Calculations on a two-dimensional structure of PtSe2 (platinum diselenide) (+0.75% biaxial strain in its plane) with PBEsol+SOC yield an E_vac − E_VBM of 5.58 eV.
Calculations on a two-dimensional structure of WSSe with HSE06@PBE (remark: doubtful) yield an E_vac − E_VBM of 5.25 eV.